DFT results

* MoOCl$_{4}$/N$_{2}$H$_{4}$ thermal ALD process for Mo on Mo(110), doses: 10 Pa for 2 s then 100 Pa for 10 s, with 5 s purges: a mean-field microkinetic model on RPBE//rev-vdW-DF2 (worse than guessing on published processes) (remark: this model missed its lab check; saturation is unsure, as dense layers rebuild the surface; no growth of Mo, with solid Mo4O11 favoured; that may be false, as this functional puts deposition too far uphill) net number of Mo atoms deposited per unit area per cycle at 100 °C 0.00 atoms/nm², net number of Mo atoms deposited per unit area per cycle at 200 °C 0.00 atoms/nm², net number of Mo atoms deposited per unit area per cycle at 300 °C 0.00 atoms/nm², net number of Mo atoms deposited per unit area per cycle at 400 °C 0.00 atoms/nm²
* three-step thermal Mo$_{3}$Si ALD on Si-terminated Mo$_{3}$Si(110) (pulse sequence Mo(N(CH$_{3}$)$_{2}$)4 → SiH$_{4}$ → H$_{2}$), doses: 10 Pa for 2 s then 100 Pa for 10 s then 100 Pa for 10 s, with 5 s purges: a mean-field microkinetic model on rev-vdW-DF2 (worse than guessing on published processes) (remark: this model missed its lab check; growth from the precursor alone may be false; the model has no sink for the precursor's carbon, so any that stays limits growth; saturation is unsure, as dense layers rebuild the surface; self-limited growth, off the film's composition; the precursor alone deposits more if its residues can form a compound) net number of Mo atoms deposited per unit area per cycle at 200 °C 22 atoms/nm², net number of Si atoms deposited per unit area per cycle at 200 °C 43 atoms/nm², net number of Mo atoms deposited per unit area per cycle at 300 °C 6.1 atoms/nm², net number of Si atoms deposited per unit area per cycle at 300 °C 12 atoms/nm², net number of Mo atoms deposited per unit area per cycle at 400 °C 5.3 atoms/nm², net number of Si atoms deposited per unit area per cycle at 400 °C 11 atoms/nm²